Within BLYP, MoNb2O8V (Pm) (+1% uniaxial strain parallel to [100]) is found to have a net moment of 0.15 μB per atom. Within GGA-PBEsol, B4CoFe2Ni (Pm) (biaxially strained by +3% in the (010) plane) is found to have a longest distance from Co to its first shell of neighbours of 2.180 Å and a strain normal to the (010) plane of -2.903 %.